Calculated properties

[r²SCAN+D3(BJ)+SOC] HfIrSi5 (P4/mmm): E_f = 0.0 eV per atom
[DFT-r2SCAN] K3Tl2Br5 (I4/mmm): hole effective mass m_h* harmonically averaged over directions = 0.596 mₑ
[MACE-MPA-0 (machine-learned potential)] Ca2Pd2Ag (C2/c): bulk modulus B_0 = 53 GPa
[rev-vdW-DF2] PF3 (phosphorus trifluoride) (Ama2), (100) plane strained biaxially by +1.5%, remaining dimensions unchanged (remark: doubtful): hole effective mass m_h* harmonically averaged over directions = 6.574 mₑ
[DFT-HSE06] Fe2PtPdNi4 (P4/mmm): net magnetic moment μ = 1.4 μB per atom
[DFT-HSE06] InGa3Al3As7 (R3m), (0001) plane strained biaxially by -1.5%: strain component in the direction normal to (0001) = 0.730 %
[DFT (LDA)] CsMnRuO6 (P-31m) (remark: doubtful): net magnetic moment μ = 0.2 μB per atom
[DFT-r2SCAN] HfTiRhCu3 (P4mm), same cell size and shape as HfTiRhAu3: power reflection coefficient at 589 nm = 51.52 %, refractive index at a wavelength of 589 nm = 3.393, imaginary refractive index (589 nm) = 2.949, refractive index at a wavelength of 193 nm = 1.003, imaginary refractive index (193 nm) = 2.255